DFT results

alpha-Al2O3 (R-3c), Mg on Al's site next to Y on Al's site, charge +1, spin 1, about C1 symmetry, nucleus: O with 3 Al at 1.89 to 1.95 Å, 1 O at 2.16 Å and 1 Mg at 2.41 Å, 2.76 Å from the atom with the most spin
functional: r2SCAN on HSE06 geometries
¹⁷O quadrupole coupling constant: -8.16 MHz
Voronoi spin population of the atom: 0.551 electrons

m-hafnia, Nb on the Hf site neighboring an O-site vacancy (Nb_Hf–V_O), charge -3, spin 1, on the O site with 3 Hf at a mean 2.08 Å, about C1 symmetry, nucleus: O with 3 Hf at 2.04 to 2.24 Å and 1 Nb at 2.23 Å, 2.23 Å from the atom with the most spin
functional: r2SCAN on HSE06 geometries
remark: the ground state is unsure
¹⁷O quadrupole coupling constant: -1.25 MHz
Voronoi spin population of the atom: 0.078 electrons